Computed values

Within HSE06 hybrid DFT, a nitrogen-on-oxygen substitution neighboring a zinc-on-indium substitution in bixbyite In2O3 (Ia-3) (charge +2, spin 1, on the In site with 6 O at a mean 2.19 Å, about C1 symmetry, nucleus: In with 5 O at 2.09 to 2.19 Å, 3.4 Å from the atom with the most spin) is found to have a ¹¹⁵In nuclear quadrupole coupling constant of 304 MHz, an EFG asymmetry parameter η of 0.09, a net unpaired spin inside the atomic Voronoi polyhedron of 0.007 electrons, an atomic p spin population ρp (PAW sphere) of 0.003 electrons and a d-projected spin magnetization within the atom's PAW sphere of 0.003 electrons.